First-principles data

Measurements on unstrained ZnGeP2 (chalcopyrite, I-42d) find a static permittivity of 11.48. With DFT-r2SCAN, we obtain for chalcopyrite zinc germanium phosphide [I-42d, #122] (-1.5% biaxial strain in the (001) plane) a static relative permittivity of 12.1.
Calculations on RbKMgH4 [I4mm, #107] (at 10 GPa) with DFT-PBEsol yield a static relative permittivity of 6.3.
Calculations on CsCdGaCl6 [P312, #149] (on the lattice of CsPbGaCl6) with DFT-PBEsol yield a static relative permittivity of 9.0.
Calculations on CsLiPdF6 [P312, #149] with DFT-r2SCAN yield a static relative permittivity of 5.2.
Calculations on SrAlSiN3 [P21, #4] with DFT-r2SCAN yield a static relative permittivity of 11.9.
Calculations on Mg4SeTe3 [I-42m, #121] (-1.6% biaxial strain in the (001) plane) with DFT-PBEsol yield a static relative permittivity of 7.8.
With DFT-r2SCAN, we obtain for HfTiN2O [I4mm, #107] (-0.8% biaxial strain in the (110) plane) a static relative permittivity of 22.0.
With DFT-PBEsol, we obtain for SrSnTe2 [R-3m] (remark: doubtful) a static relative permittivity of 30.9.
Calculations on Na2SiP2 [Ibam, #72] with DFT-PBEsol (remark: doubtful) yield a static relative permittivity of 15.2.
With DFT-PBEsol, we obtain for Mg2BN2Br [C2/c, #15] (at 4 GPa) a static relative permittivity of 10.1.
Calculations on K3TaS4 [I-43m] with DFT-r2SCAN yield a static relative permittivity of 9.3.
Calculations on BaMgAsBr [P4/nmm, #129] with DFT-PBEsol yield a static relative permittivity of 17.3.
Calculations on Cs3KH4O4 [P1] with DFT-r2SCAN yield a static relative permittivity of 10.9.
Calculations on Ti3Si4C7 [R3m] (-1% biaxial strain in the (10-10) plane) with DFT-r2SCAN yield a static relative permittivity of 16.9.
With DFT-PBEsol, we obtain for BaPtSeO6 [P312, #149] a static relative permittivity of 10.6.
With DFT-PBEsol, we obtain for Li2AgBiF6 [R3] a static relative permittivity of 11.9.
With DFT-PBEsol, we obtain for CaIn2TiO6 [R3] (at 9 GPa) a static relative permittivity of 15.8.
Calculations on BaSrZr2O6 [R3, #146] with DFT-r2SCAN yield a static relative permittivity of 14.2.
Calculations on MgZn3Se3Te [Amm2, #38] (+1.5% biaxial strain in the (001) plane) with DFT-PBEsol (remark: doubtful) yield a static relative permittivity of 10.1.
With DFT-r2SCAN, we obtain for NaPbIrH6 [P3m1, #156] a static relative permittivity of 25.7.
Calculations on NaKAuAs [Ama2, #40] with DFT-PBEsol (remark: doubtful) yield a static relative permittivity of 18.2.
With DFT-PBEsol, we obtain for Al3PAs2 [P3m1, #156] a static relative permittivity of 11.2.
With DFT-r2SCAN, we obtain for Ag2Sc2S3Se [C2] (+1% biaxial strain in the (001) plane) a static relative permittivity of 9.0.
Calculations on CsRbAu2F8 [Imm2] with r2SCAN+D3(BJ)-ATM yield a static relative permittivity of 5.5.
Calculations on Ra4SrO5 [I4/m, #87] (on the lattice of Ba4SrO5) with DFT-r2SCAN yield a static relative permittivity of 38.2.
With DFT-r2SCAN, we obtain for CaSiTeO6 [P-6c2] a static relative permittivity of 8.7.
With DFT-r2SCAN, we obtain for RbKLi2Se2 [P4mm, #99] (+3% biaxial strain in the (110) plane, other dimensions held) a static relative permittivity of 9.1.
With DFT-PBEsol, we obtain for InGaAl3As5 [Imm2, #44] (on the lattice of InGaAl3P5) (remark: doubtful) a static relative permittivity of 12.0.
Calculations on InPSTe3 [P1, #1] with DFT-r2SCAN (remark: doubtful) yield a static relative permittivity of 14.2.
Calculations on RbKAu2SeS [Amm2] (+1% biaxial strain in the (001) plane, other dimensions held) with DFT-r2SCAN yield a static relative permittivity of 9.0.
Calculations on SnNb2O6 [C2/c] (-4.5% biaxial strain in the (001) plane, other dimensions held) with DFT-r2SCAN yield a static relative permittivity of 47.9.
With DFT-r2SCAN, we obtain for LaAgOSe [P4/nmm, #129] (+2% uniaxial strain along [001], other dimensions held) a static relative permittivity of 24.0.